Computed values

formula  symmetry  functional  result
Mn₄CoIr₃ intermetallic  P6₃/mmc  r2SCAN  volumetric mass density 13.14 g/cm^3; ΔE vs. competing phases 149 meV/atom; cohesive energy per atom 5.13 eV atom⁻¹; DOS at EF 0.67 per eV per atom
CuNiCoSnS₄  Pc  r²SCAN+rVV10  volumetric mass density 4.71 g/cm^3; ΔE vs. competing phases 88 meV/atom; cohesive energy per atom 4.14 eV atom⁻¹